Computed values

the RPA on a second structure type (on r²SCAN's orbitals) run on CrMgN₂ (R3̄m), type: chalcopyrite finished: RPA relative energy of the chalcopyrite phase = 121 meV per atom, absolute energy difference with respect to the chalcopyrite polymorph in the random-phase approximation = 121 meV per atom